DFT results

trigonal Ge4S2Se5Te in No. 156
functional: r2SCAN
density of states within about 0.4 eV of the Fermi level: 0.260 states/eV per atom